Simulation summary

* amorphous oxide with a metal composition of In:Ga:Zn = 2:1:1, O atom (bonded to 4 In; 2.82 Å from the defect) at an O vacancy holding two H (charge 0; as two H on metals; the missing O was bonded to 2 In and 2 Zn; nearest metals Zn at 2.0 Å, In at 2.1 Å, In at 2.2 Å, Zn at 2.5 Å and Zn at 3.4 Å): LAK on r²SCAN geometries (remark: such values missed their lab check; a learned potential made the glass) ¹⁷O quadrupolar coupling constant C_Q 2.17 MHz
* amorphous In-Zn oxide (In:Zn = 1:3), O atom (bonded to 4 Zn; 2.57 Å from the defect) at interstitial H (charge -1; as a hydroxyl; nearest metals Zn at 2.3 Å, Zn at 2.5 Å, Zn at 2.6 Å, In at 2.7 Å and Zn at 3.0 Å): r²SCAN (remark: such values missed their lab check; a learned potential made the glass; it may ionize in a larger cell; metals trap two of the electrons, and in HSE06 such forms are almost never as stable as charge +1) ¹⁷O quadrupolar coupling constant C_Q -2.98 MHz, electric-field-gradient (EFG) asymmetry η 0.40
* amorphous InGaZnO4 cooled from the melt at 270 K/ps, O atom (bonded to 1 In and 2 Ga at 1.87 to 2.09 Å), defect-free, melt-quenched sample 4: r²SCAN (remark: such values missed their lab check; a learned potential made the glass) ¹⁷O quadrupolar coupling constant C_Q 5.01 MHz, electric-field-gradient (EFG) asymmetry η 0.59
* amorphous In-Zn mixed oxide with a molar In-to-Zn ratio of 1:5, O atom (bonded to 3 Zn; 3.88 Å from the defect) at an O vacancy (charge +2; the missing O was bonded to 4 Zn; nearest metals Zn at 1.9 Å, Zn at 2.3 Å, Zn at 2.3 Å, Zn at 2.6 Å and Zn at 3.1 Å): r²SCAN (remark: such values missed their lab check; a learned potential made the glass) ¹⁷O quadrupolar coupling constant C_Q 3.81 MHz, electric-field-gradient (EFG) asymmetry η 0.42
* amorphous oxide with a metal composition of In:Ga:Zn = 5:1:3, O atom (bonded to 1 In and 2 Zn at 1.87 to 2.15 Å), defect-free, melt-quenched sample 2: HSE06 on r²SCAN geometries (remark: such values missed their lab check; a learned potential made the glass) ¹⁷O quadrupolar coupling constant C_Q 2.76 MHz
* amorphous Ga-Zn mixed oxide with a molar Ga-to-Zn ratio of 1:1, O atom (neighbours Zn at 1.95 Å (which has 4 O), Ga at 1.97 Å (4 O), Zn at 2.00 Å (4 O), Ga at 2.01 Å (4 O); 2.06 Å from the defect) at an O vacancy (charge +2; the missing O was bonded to 1 Ga and 2 Zn; nearest metals Ga at 1.8 Å, Zn at 2.1 Å, Zn at 2.2 Å, Ga at 3.2 Å and Zn at 3.5 Å): r²SCAN (remark: such values missed their lab check; a learned potential made the glass) ¹⁷O quadrupolar coupling constant C_Q 1.78 MHz, electric-field-gradient (EFG) asymmetry η 0.44
* In2O3 in the amorphous phase, O atom (neighbours In at 2.07 Å (which has 5 O), In at 2.23 Å (5 O), In at 2.23 Å (5 O), In at 2.45 Å (6 O); 2.59 Å from the defect) at interstitial H (charge -1; as H on metal; nearest metals In at 1.8 Å, In at 1.9 Å, In at 2.8 Å, In at 2.9 Å and In at 3.5 Å): r²SCAN (remark: such values missed their lab check; a learned potential made the glass; usually not the lowest form at this charge) ¹⁷O quadrupolar coupling constant C_Q 1.98 MHz, electric-field-gradient (EFG) asymmetry η 0.81
* amorphous In-Ga-Zn oxide (In:Ga:Zn = 3:2:1), O atom (bonded to 2 In, 1 Ga and 1 Zn; 2.64 Å from the defect) at interstitial H (charge +1; as a hydroxyl; nearest metals In at 2.4 Å, In at 2.6 Å, Ga at 2.6 Å, Ga at 2.6 Å and Zn at 2.7 Å): r²SCAN (remark: such values missed their lab check; a learned potential made the glass) ¹⁷O quadrupolar coupling constant C_Q -3.14 MHz, electric-field-gradient (EFG) asymmetry η 0.33